Simulation summary

With HSE, we obtain for Cu3Au-type Pt<sub>3</sub>In (+1.6% biaxial strain parallel to (111), zero out-of-plane strain) (remark: without LO-TO splitting) a highest optical phonon frequency at Γ of 172 cm^-1.
With PET-MAD-S 1.6+D3(BJ) (machine-learned potential), we obtain for F6 Pb1 Rb2 Zn1 (#225) (remark: without LO-TO splitting) a highest optical phonon frequency at Γ of 494 cm^-1.
Calculations on Cu4 S1 Se7 Sn2 Zn2 (#1) (at 3 GPa) with GGA-PBEsol (remark: without LO-TO splitting) yield a highest optical phonon frequency at Γ of 327 cm^-1.
With GGA-PBEsol, we obtain for Ag1 Mg1 P1 (#129) (remark: without LO-TO splitting) a highest optical phonon frequency at Γ of 331 cm^-1.
Calculations on Al2 In1 P3 (#119) with r²SCAN (remark: without LO-TO splitting) yield a highest optical phonon frequency at Γ of 439 cm^-1.
Calculations on Ag1 Ba1 Cd2 Zn1 (#107) with GGA-PBEsol (remark: without LO-TO splitting) yield a highest optical phonon frequency at Γ of 151 cm^-1.
With r²SCAN, we obtain for Al1 In1 N2 (#156) (+0.8% uniaxial strain parallel to [1-100]) (remark: without LO-TO splitting) a highest optical phonon frequency at Γ of 724 cm^-1.
With r²SCAN, we obtain for CaLa2Te3 (P-3m1) (+5.4% shear strain between [0001] and [1-100]) (remark: without LO-TO splitting) a highest optical phonon frequency at Γ of 198 cm^-1.